Formula	Method	Remark	Highest zone-center phonon frequency [cm⁻¹]
pyrite-type platinum diphosphide	GGA-PBE	without LO-TO splitting	491